[LAK on r²SCAN geometries] amorphous-phase InGaZnO4, Zn atom (neighbours O at 1.97, 2.05, 2.12 and 2.15 Å; H at 1.70 Å; nearest metal Ga at 2.87 Å; 1.7 Å from the defect) at interstitial H (charge -1; as H on metal; nearest metals Zn at 1.7 Å, Ga at 1.9 Å, In at 3.0 Å, In at 3.3 Å and Zn at 3.4 Å) (remark: such values missed their lab check; a learned potential made the glass; usually not the lowest form at this charge): quadrupole coupling C_Q of ⁶⁷Zn = -13.1 MHz, field-gradient asymmetry η = 0.69